Computed values

- the second transition state in the aqueous cleavage of the Si-H bond of SiF3-H by F⁻ with NH4⁺, 3 further explicit waters, etchant at 1 mol/L, its parts already together, associative path; at this point: Si-O forms: B3LYP-D4/C-PCM Si-H distance (bond to the leaving group) 1.472 Å, magnitude of the imaginary frequency 76 cm-1, Si-O distance (forming bond) 2.864 Å, angle between the forming bond and the bond to the leaving group 71 degrees
- HfB2 [P6/mmm], interstitial Ir (Ir_i) diffusion: RPBE on r2SCAN geometries (remark: not checked against measurements) migration barrier (within the (001) plane) 4.14 eV, upper bound on the migration barrier (in all three dimensions) 4.44 eV, energy of the true interstitial above the lowest form, where it takes a host atom's site 3.76 eV, migration barrier as a true interstitial, never resting on a host atom's site 0.38 eV
- monoclinic-phase HfO2(010) between two Pt(111) electrodes, O atom (bonded to 3 Hf at 2.03 to 2.16 Å; 0.5 Å from the defect's centre; 3.7 Å into the monoclinic HfO2(010) from the electrode's outer plane) at an O vacancy (4.1 Å into the monoclinic HfO2(010) from the electrode's outer plane) in a stack: DFT (r2SCAN) (remark: one small model of the interface; atoms move off their sites; the defect has rebonded away from its first site) Bader charge of O (ground state) -1.33 e, gain of electrons on the atom with a core hole (in the bands within about 1 eV of the Fermi level) 0.00
- amorphous Ga2O3, O atom (neighbours Ga at 1.85 Å (which has 4 O), Ga at 1.85 Å (4 O), Ga at 1.92 Å (3 O); 3.68 Å from the defect) at an O vacancy holding one H (charge 0; as H on metal; the missing O was bonded to 3 Ga; nearest metals Ga at 1.8 Å, Ga at 2.3 Å, Ga at 2.8 Å, Ga at 3.1 Å and Ga at 3.6 Å): HSE06 on r2SCAN geometries (remark: a learned potential made the glass; this form is never the stable one in HSE06) net s spin on the atom (in its PAW sphere) 0.019 electrons, net p spin on the atom (in its PAW sphere) 0.048 electrons
- α-Al2O3 [R-3c], Pt replacing Al, charge -1, spin 1, about C3 symmetry, nucleus: O with 4 Al at 1.85 to 1.99 Å, 4.8 Å from the atom with the most spin, mean of 3 alike: r2SCAN on HSE06 geometries (remark: in a test radical the isotropic part was over 25% off the all-electron value) isotropic ¹⁷O hyperfine coupling a -1.95 MHz, axial ¹⁷O hyperfine coupling b (A∥ = a + 2b) -0.52 MHz
- 3C-SiC crystal (F-43m) with 1.5×10²¹ beryllium atoms per cubic centimeter incorporated on 3.12% of its silicon sites, periodic dopant array, charge state q = 0, cell fixed to the undoped r2SCAN lattice, local symmetry 3m, no SOC: LAK on r2SCAN geometries (remark: not checked against measurements; another form is close in energy, and other methods may prefer it) Fermi level below the valence band edge (undoped host with as many holes in rigid bands) 0.163 eV, density of states at the Fermi level (undoped host with as many holes in rigid bands) 1.3e+22 per eV per cm³
- gaseous BF3(OMe2), name: (dimethyl ether)trifluoroboron: binary-encounter-Bethe (BEB) theory on G0W0 levels//ωB97X-D3(BJ) (remark: not checked against measurements) electron energy at the peak of the ionization cross section 100 eV
- 4H-SiC [P63mc], Be on Si's site next to O on C's site, 4H polytype, charge 0, on the C site with 4 Si at 1.88 to 1.90 Å and the Si site with 4 C at 1.88 to 1.89 Å, atom: Be with 3 C at 1.79 to 1.80 Å, part of the defect: r2SCAN ΔSCF (remark: such values missed their lab check, which had only other elements) core-level Be 1s binding-energy shift (relative to Be on Si's site at charge -2) 1.47 eV
- wurtzite AlN [P6_3mc], P replacing N, spin magnetic moments of 1 and 0 μB in charge states +3 and +2, respectively: DFT (r2SCAN) (remark: the same atoms are lower as another defect; one charge would lose its carrier to a band; such energies were too low in their lab check) vertical emission energy if radiative (electron capture at charge +3) 4.27 eV, vertical photoionization energy (hole release from charge +3) 0.63 eV
- bare Si(111), with adatoms and rest atoms (2×2), surface Si atom (bonded to 3 Si, and to Ga of the adsorbate; 1.1 Å below the adsorbate-free surface's top heavy atom) beside reacted GaMe3 (split into C2H6Ga (on Si) and CH3 (on Si)), coverage 0.65 per nm²: r2SCAN+rVV10 (remark: the real surface's full reconstruction is left out; other products may be lower) bond length Si-Si 2.34 Å, bond length Si-Ga (to the adsorbate) 2.41 Å
- α-AlF3(01-12) (CN = 5 site), ligand transfer F* + SiBr4 → Br* + SiFBr3, which hands Br to a top Al atom (originally bonded to 5 F), in-plane supercell area: 1.92 nm2: ωB97M-V//r2SCAN+rVV10 (remark: not checked against measurements) adsorption energy before reaction (negative if bound) -0.69 eV, reaction energy (from the separated reactants to the adsorbed products, before desorption) -0.56 eV
- formation of rearranged TaCl2(OH)⁻ and neutral Cl by DEA to TaCl3(OH) in the gas phase: r2SCAN-D4//ωB97X-D3(BJ) (remark: not checked against measurements) thermochemical threshold energy at 0 K 3.54 eV
- diamond-cubic Ge [Fd-3m], pair made of substitutional Bi and substitutional P, lowest-energy configuration for each charge state: DFT (r2SCAN) (remark: the pair may not be bound) transition level above valence band (+2/0) 0.07 eV, pressure coefficient of the transition level's height above the valence band (+2/0) -12 meV/GPa, pressure coefficient of the transition level's depth below the conduction band (+2/0) 59 meV/GPa
- bare anatase TiO2(001), etch step CF4(g) → CF3 (on 1 O and 1 Ti) + F (on 1 Ti), with the surface's Ti-O parted (CF4 breaking its C-F bond), 1.28 nm² cell: r2SCAN+rVV10 (remark: the saddle covers only a later part of the step; the surface is metastable, as it has a lower form) Bader charge of the reacting Ti atom at the transition state 2.33 e, Bader charge of the reacting O atom at the transition state -0.93 e, Bader charge of the reacting C atom at the transition state 2.52 e, Bader charge of the reacting F atom at the transition state -0.64 e
- the reaction Mo(CH2CHCHCH2)2(CH2CHCHCH)* → Mo(CH2CHCHCH2)2* + CH2CHCHCH* on Mo(110): rev-vdW-DF2 (remark: this method missed its lab check) activation barrier from the adsorbed reactant 2.02 eV
- amorphous phase of In-Ga-Zn-O with 1:3:6 cation stoichiometry, O atom (bonded to 4 Zn; 3.44 Å from the defect) at an O vacancy (charge 0; the missing O was bonded to 1 Ga and 3 Zn; nearest metals Zn at 1.4 Å, Ga at 1.6 Å, Zn at 2.4 Å, Zn at 2.6 Å and Zn at 3.3 Å): HSE06 on r2SCAN geometries (remark: such values missed their lab check; a learned potential made the glass; includes a lasting rearrangement of the glass) quadrupole coupling C_Q of ¹⁷O -1.85 MHz
- a shorted capacitor of polar (Pca21) Hf0.5Zr0.5O2 (001) on Ti-ended TiN(111) and under Mo(110), 8 cation planes thick, ordered alloy, rock-salt TiN and bcc Mo strained to fit the film, abrupt single-domain model, polarization counted from cubic fluorite, polarized toward the top interface: TASK on r2SCAN+rVV10 geometries (remark: not checked against measurements) out-of-plane electric field in the film (negative if it opposes the polarization) 3.8 MV/cm
- TaSi2 [P6_222], interstitial Cl (Cl_i) diffusion: RPBE on rescaled r2SCAN geometries (remark: not checked against measurements) migration barrier for diffusion in three dimensions (without zero-point energy) 0.82 eV, migration barrier for diffusion in three dimensions (with zero-point energy from r2SCAN) 0.79 eV
- gas-phase abstraction Mo((CH3)3CN)2Cl2 + CH3 → Mo(CH3C(CH2)(CH3)N)((CH3)3CN)Cl2 + CH4: PBE0-D3(BJ)//ωB97X-D3(BJ) (remark: the same calculation in ωB97M-V missed its lab check on transition metals' reaction enthalpies; a species has a lower, rearranged form) reaction enthalpy at 298 K -12.2 kJ/mol
- amorphous phase of In-Ga-Zn-O with 1:3:2 cation stoichiometry, Ga atom (bonded to 4 O; 3.11 Å from the defect) at interstitial H (charge +1; as a hydroxyl; nearest metals Ga at 2.3 Å, Ga at 2.4 Å, Zn at 2.5 Å, Zn at 2.9 Å and Ga at 3.1 Å): DFT (r2SCAN) (remark: such values missed their lab check; a learned potential made the glass; includes a lasting rearrangement of the glass) quadrupole coupling C_Q of ⁷¹Ga 11.1 MHz, field-gradient asymmetry η 0.16
- TaP [I4_1md], freestanding 0.57 nm thick membrane with (001) surface orientation, made, asymmetric slab of 4 atomic layers, ordered O adlayer (9 atoms/nm²) on the Ta-terminated top surface, 300 K, transport along the lower-conductivity in-plane <100> direction: RPBE on rescaled r2SCAN geometries (remark: not checked against measurements; for the clean film: functionals differ widely on its moments) ratio to the clean film's ballistic conductance (along the same crystal direction) 0.578
- am-Ta2O5 with a surface OH concentration of 4.7 per nm², surface O atom (bonded to Ta, and to Al of the adsorbate; 1.2 Å below the adsorbate-free surface's top heavy atom) beside the adsorbed product of the step O-H* + AlEt3 → O-AlEt2* + C2H6, areal coverage of 0.79 per square nanometer: PBEsol ΔSCF on r2SCAN+rVV10 geometries (remark: its lab check passed, but had no case like this; one small patch, and a learned potential made the glass; the surface is metastable, as it has a lower form; the product may have lower forms) core-level O 1s binding energy (from the vacuum level of the adsorbate-free surface, calibrated to one measured line) 534.72 eV, core-level O 1s binding-energy shift (relative to the substrate's own line) -0.62 eV
- the reaction Al(CH3)2Cl* → Al(CH3)Cl* + CH3* on Al/Rh-terminated RhAl(110) precovered with 15.8 Rh per nm², 1.01 nm² cell: harmonic transition-state theory on rev-vdW-DF2 (remark: this method missed its lab check on clean surfaces' barriers; an adsorbed state may be short-lived; it may split as it lands; no saddle, as the path falls straight to the products; may be too fast, as any rise to the separated fragments isn't counted) log10 of the forward rate constant in s⁻¹ (200 °C) 13.0, log10 of the forward rate constant in s⁻¹ (300 °C) 12.9, log10 of the forward rate constant in s⁻¹ (400 °C) 12.8
- F/Al(110) at a coverage of 2.2 atoms/nm², recoil ejection of F from the surface, outermost F atom with 1 F-Al bond to the surface, 7.01 eV recoil along the outward surface normal, 0.90 nm² cell, 0 K, single trajectory: r2SCAN molecular dynamics force pulling the F back (at 6.65 fs) 3.52 eV/Å, force pulling the F back (at 14.4 fs) 2.57 eV/Å, force pulling the F back (at 21.99 fs) 1.85 eV/Å, force pulling the F back (at 32.55 fs) 0.99 eV/Å, force pulling the F back (at 44.51 fs) 0.50 eV/Å, force pulling the F back (at 55.23 fs) 0.36 eV/Å
- Pt [Fm-3m], under (110)[1-10] shear, all other stress components relaxed: DFT (r2SCAN) (remark: this method missed its lab check; a lower, probably false magnetic state was set aside; sensitive to the electronic smearing; in r2SCAN an instability sets in before the peak) ideal shear strength (first peak of the true stress) 4.04 GPa, ratio of the ideal strength to the shear modulus 0.094
- amorphous In-Ga-Zn oxide (In:Ga:Zn = 2:1:3), O atom (bonded to 1 In and 3 Zn; 3.32 Å from the defect) at interstitial H (charge +1; as a hydroxyl; nearest metals Ga at 2.5 Å, In at 2.5 Å, Ga at 2.8 Å, Zn at 2.9 Å and In at 2.9 Å): LAK on r2SCAN geometries (remark: such values missed their lab check; a learned potential made the glass) quadrupole coupling C_Q of ¹⁷O 1.30 MHz
- OH-covered a-SiO2 with 4.1 OH nm⁻², reaction O-H* + (O)2InMe* → (O)3In* + CH4 (later ligand exchange; following O-H* + InMe3 → O-InMe2* + CH4 and then O-H* + O-InMe2* → (O)2InMe* + CH4; the grafted In is bonded to two O of the surface), 1.45 nm² simulation cell: RPBE//r2SCAN+rVV10 (remark: r2SCAN+rVV10 missed its lab check on barriers; may be largely strain; one patch of a glass that a learned potential made) activation barrier (largest rise from a minimum to a saddle) 1.72 eV
- gaseous NbCl4(SMe), name: tetrachloro(methanethiolato)niobium: binary-encounter-Bethe (BEB) theory on G0W0 levels//ωB97X-D3(BJ) (remark: not checked against measurements) electron-impact ionization rate coefficient (Maxwellian electrons, kT = 2 eV) 5.8e-16 m³/s, electron-impact ionization rate coefficient (Maxwellian electrons, kT = 3 eV) 5.2e-15 m³/s, electron-impact ionization rate coefficient (Maxwellian electrons, kT = 5 eV) 3.6e-14 m³/s, electron-impact ionization rate coefficient (Maxwellian electrons, kT = 10 eV) 1.9e-13 m³/s
- fcc Ir Σ27 (1 -4 1)/(-11 -4 5) asymmetric grain boundary (θ = 35.4°) with interstitial O, position 88 in the MLIP stability order of 123 sites (most stable = 1), coverage of 1.06 solute atoms per nm²: PBEsol+SOC + Landauer transport (remark: the same calculation in r2SCAN missed its lab check on pure metals' clean boundaries) specific resistance added to the clean boundary's 0.051 fΩ m², specific resistance 0.700 fΩ m², mean electron reflection probability (incident from the (1 -4 1) grain) 57.6 %, mean electron reflection probability (incident from the (-11 -4 5) grain) 57.3 %, Landauer conductance per area 0.8214 ×10¹⁵ S/m²
- wurtzite GaN [P63mc], interstitial Ta, net spin 1 μB at charge +2 and 0 μB at charge +1, in a metastable form at charge +2: DFT (r2SCAN) (remark: the same atoms are lower as another defect; such energies were too low in their lab check) vertical emission energy if radiative (electron capture at charge +2) 0.20 eV, vertical photoionization energy (electron release from charge +1) 1.64 eV, vertical emission energy if radiative (hole capture at charge +1) 0.73 eV, vertical photoionization energy (hole release from charge +2) 2.16 eV
- the gas-phase ligand exchange Hf(CH3O)4 + GeH4 → HfH(CH3O)3 + GeH3OCH3: PBE0-D3(BJ)//ωB97X-D3(BJ) (remark: not checked against measurements) reaction enthalpy at 298 K 139.9 kJ/mol
- gaseous SnCl(OH)2, name: chlorodihydroxotin: binary-encounter-Bethe (BEB) theory on G0W0 levels//ωB97X-D3(BJ) (remark: this method missed its lab check) peak total electron-impact ionization cross section 11.1 Å²